{"compound": "aqueous ligand substitution [Ge(OH)4] + C2H5NO2 → [Ge(C2H4NO2)(OH)3] + H2O", "system": "ligand, in any protonation state: acetohydroxamate", "method": "r²SCAN-D4/SMD//B3LYP-D4 with 12 explicit outer waters", "remark": "not checked against measurements, and ωB97M-V/SMD's mean absolute error on binding constants is 1.8 log units", "log10 of the equilibrium constant at 25 °C": 1.8}
{"compound": "loss of one H atom from adsorbed CHCHCHC to the Co(0001) surface, leaving CCHCHC* and H*", "method": "RPBE//rev-vdW-DF2", "activation barrier from the adsorbed reactant [eV]": 0.50}
{"compound": "H-covered Ge(001)-2×1, with one Sb atom as the first atom's partner in its dimer", "system": "reaction H* + H* → H2(g) (recombinative desorption) at neighbouring atoms of two dimers in one row (Ge-H and Ge-H), no H on Sb, 2.56 nm² cell", "method": "HSE06-D3(BJ)//r²SCAN+rVV10", "remark": "r2SCAN+rVV10 missed its lab check on barriers", "activation barrier [eV]": 1.72, "reverse barrier (from the adsorbed products) [eV]": 0.23}
{"compound": "sinoite (Si2N2O)", "system": "interstitial hydrogen atom next to substitutional carbon on the nitrogen site, charge 0, C1 symmetry, atom: the defect's C, with 1 H and 3 Si as neighbours", "method": "r²SCAN", "on-site force constant (stiffest axis, with all other atoms held) [eV/Å²]": 39.1, "on-site force constant (middle axis, with all other atoms held) [eV/Å²]": 35.9, "on-site force constant (softest axis, with all other atoms held) [eV/Å²]": 35.5}
{"compound": "charge-compensated Gd/Ti co-doped polar orthorhombic HfO2 (Pca2_1) with Gd on 6.25% and Ti on 3.12% of cation sites and vacancies on 1.56% of O sites", "system": "stress-free, one quasi-random Hf29Gd2TiO63 cell, single domain, axis 1 the long one and 3 along the polarization as counted from fluorite", "method": "GGA-PBEsol", "remark": "not checked against measurements", "elastic constant C44 [GPa]": 81, "elastic constant C55 [GPa]": 77, "elastic constant C66 [GPa]": 116}
{"compound": "OSG (SiCOH) with two methyl groups per three Si atoms (modeled as Si27C18O45H54)", "system": "reaction Si-O + H2O → Si-OH + H-O of one molecule with one Si-O bond, at one 1.63 Å bond picked as typical, with the attacked Si bonded to 3 O and 1 C, and the leaving O to 2 Si at an angle of 145° to the bond, with the molecule beside it, before it reacts", "method": "r²SCAN+rVV10", "remark": "the glass is a bond-switching model", "distance from the attacked Si to the leaving O [Å]": 1.63, "distance from the attacked Si to the molecule's O [Å]": 3.78, "distance from the molecule's O to the transferred H [Å]": 0.97, "distance from the leaving O to the transferred H [Å]": 3.40}
{"compound": "GeI4 adsorbed on α-cristobalite SiO2(101) with 4.9 single silanols per nm²", "system": "coverage 0.61 per nm², intact", "method": "RPBE-D3//r²SCAN+rVV10", "remark": "the same calculation in r2SCAN+rVV10 missed its lab check", "adsorption energy (negative if bound) [eV]": -0.61}
{"compound": "appearance of Br⁺ from gaseous TaBr2 under electron impact (co-products: TaBr + 2 e⁻)", "method": "ωB97M-V//ωB97X-D3(BJ)", "remark": "not checked against measurements; includes a large, rough spin-orbit shift; a ground state's spin is unsure", "thermochemical threshold energy at 0 K [eV]": 15.91}
{"compound": "low-density amorphous InGaZnO4 (5.24 g/cm³)", "system": "O atom (neighbours Zn at 2.04 Å (which has 4 O), In at 2.08 Å (5 O), In at 2.14 Å (5 O), In at 2.16 Å (6 O)), defect-free, quenched sample 4, 1 eV broadening, energy scale calibrated to ZnO's measured peak", "method": "r²SCAN with a full core hole", "remark": "such values missed their lab check; a learned potential made the glass", "onset of the O K-edge absorption (where the cross-section reaches 0.25 Mb) [eV]": 531.76, "centroid of the O K-edge absorption (over 528 to 548 eV) [eV]": 538.54, "peak energy of the O K-edge absorption (1st of 2 peaks) [eV]": 533.7, "peak energy of the O K-edge absorption (2nd of 2 peaks) [eV]": 539.4}
{"compound": "gas-phase reaction HfBr3 → HfBr2 + Br", "method": "rev-vdW-DF2//PBE0-D3(BJ)", "remark": "not checked against measurements", "reaction enthalpy at 298 K [kJ/mol]": 434.6}
{"compound": "Si", "system": "interstitial carbon atom next to gold on a lattice site, charge 0, spin 3/2, about Cs symmetry, nucleus: Si with 3 Si at 2.34 to 2.35 Å and 1 Au at 2.49 Å, 5.06 Å from the atom with the most spin, mean of 2 alike", "method": "r²SCAN on HSE06 geometries", "remark": "a state with opposed spins is lower; the ground state is unsure", "net spin on the atom (in its Voronoi cell) [electrons]": 0.254}
{"compound": "reaction MoOClBr(g) + e⁻ → MoClBr⁺(g) + O⁻(g) + e⁻", "method": "ωB97M-V//ωB97X-D3(BJ)", "remark": "not checked against measurements", "thermochemical threshold energy at 0 K [eV]": 13.65}